First-principles data

| formula | space group | case | theory | remark | result |
|---|---|---|---|---|---|
| LaLuN<sub>2</sub> | P4/mmm, No. 123 | - | GGA-PBEsol | doubtful: the average over energy may be far from the value at the Fermi level itself, and can even change the other way | D(E) averaged from about 0.2 eV below to about 0.2 eV above E<sub>F</sub> 0.140 states/eV per atom |
| HfMn<sub>2</sub>As<sub>2</sub> | I4/mmm, No. 139 | on the lattice of HfMn2P2 | DFT-LDA | - | D(E) averaged from about 0.2 eV below to about 0.2 eV above E<sub>F</sub> 0.692 states/eV per atom |
| FeCo8 | I4/mmm | - | vdW-DF-C09 | - | D(E) averaged from about 0.2 eV below to about 0.2 eV above E<sub>F</sub> 1.086 states/eV per atom; spin polarisation near the Fermi level -69.92 %; largest local spin magnetic moment μ<sub>spin</sub> 2.584 Bohr magnetons |
| BaMn<sub>3</sub>O<sub>4</sub> | Cmmm, No. 65 | - | r²SCAN | - | D(E) averaged from about 0.2 eV below to about 0.2 eV above E<sub>F</sub> 0.316 states/eV per atom; spin polarisation near the Fermi level -25.91 %; largest local spin magnetic moment μ<sub>spin</sub> 3.923 Bohr magnetons |
| CuAu-type NbIr | - | - | SCAN | - | D(E) averaged from about 0.2 eV below to about 0.2 eV above E<sub>F</sub> 0.737 states/eV per atom; average Fermi velocity 6.563 10⁵ m/s |
| MgScS2 | R-3m | - | SCAN | - | D(E) averaged from about 0.2 eV below to about 0.2 eV above E<sub>F</sub> 0.421 states/eV per atom; average Fermi velocity 4.639 10⁵ m/s |
| Pt2TaTe6 | C2/m | - | DFT-LDA | - | D(E) averaged from about 0.2 eV below to about 0.2 eV above E<sub>F</sub> 0.644 states/eV per atom |
| WPd<sub>2</sub>Ag | P4/mmm, No. 123 | at 16 GPa | AM05 | - | D(E) averaged from about 0.2 eV below to about 0.2 eV above E<sub>F</sub> 0.928 states/eV per atom; average Fermi velocity 3.731 10⁵ m/s |
| YInOTe<sub>2</sub> | P4/nmm, No. 129 | on the lattice of YInOSe2 | LAK | - | D(E) averaged from about 0.2 eV below to about 0.2 eV above E<sub>F</sub> 0.181 states/eV per atom |
| titanium carbide | P6<sub>3</sub>/mmc, No. 194 | at 6 GPa | BLYP | - | D(E) averaged from about 0.2 eV below to about 0.2 eV above E<sub>F</sub> 0.262 states/eV per atom; average Fermi velocity 4.045 10⁵ m/s |
| PbTi<sub>2</sub>NbO<sub>6</sub> | Fm-3m, No. 225 | at 8 GPa | r²SCAN | doubtful: a missing or small moment may come from starting with too little spin, or none | D(E) averaged from about 0.2 eV below to about 0.2 eV above E<sub>F</sub> 0.625 states/eV per atom; largest local spin magnetic moment μ<sub>spin</sub> 0.000 Bohr magnetons |
| V<sub>2</sub>Ir<sub>3</sub>Zn | P4/mmm, No. 123 | - | vdW-DF-cx | - | D(E) averaged from about 0.2 eV below to about 0.2 eV above E<sub>F</sub> 0.882 states/eV per atom |
| PtCo<sub>4</sub>In | P-6m2, No. 187 | - | r²SCAN | - | D(E) averaged from about 0.2 eV below to about 0.2 eV above E<sub>F</sub> 1.270 states/eV per atom; spin polarisation near the Fermi level -75.69 %; largest local spin magnetic moment μ<sub>spin</sub> 1.947 Bohr magnetons |
| SnFeH | Pmma, No. 51 | - | PBEsol+SOC | - | D(E) averaged from about 0.2 eV below to about 0.2 eV above E<sub>F</sub> 0.308 states/eV per atom; largest local spin magnetic moment μ<sub>spin</sub> 1.075 Bohr magnetons; maximum absolute site-resolved orbital moment m<sub>orb</sub> 0.031 Bohr magnetons |
| cubic Laves phase EuRh<sub>2</sub> | - | -3.6% biaxial strain in the (001) plane | PBEsol+SOC | - | D(E) averaged from about 0.2 eV below to about 0.2 eV above E<sub>F</sub> 2.434 states/eV per atom; largest local spin magnetic moment μ<sub>spin</sub> 6.352 Bohr magnetons; maximum absolute site-resolved orbital moment m<sub>orb</sub> 0.665 Bohr magnetons |
| Hf<sub>6</sub>SnBi<sub>2</sub> | P-62m, No. 189 | +3% uniaxial strain along [0001] | r2SCAN+D3(BJ) | - | D(E) averaged from about 0.2 eV below to about 0.2 eV above E<sub>F</sub> 0.344 states/eV per atom |